Simulation summary

Compound; Space group; Method; Remark; Formation energy referenced to the R-3 phases of Ru₂Te₃ and V₂Te₃ [meV/atom]
VRuTe3; R-3; DFT-r2SCAN; doubtful: the cell and its end members may not have kept one structure; -1.571